Computed values

## ordered AlSb$_{0.6}$As$_{0.4}$ (Cm, No. 8), +0.75% isotropic strain within the (001) plane
HSE06 results
remark: without LO-TO splitting
maximum zone-center phonon frequency (no LO-TO splitting): 347 cm^-1

## CaMnRhAsP (Imm2, No. 44)
r2SCAN+rVV10 results
average volume per atom: 16.2 Å³/atom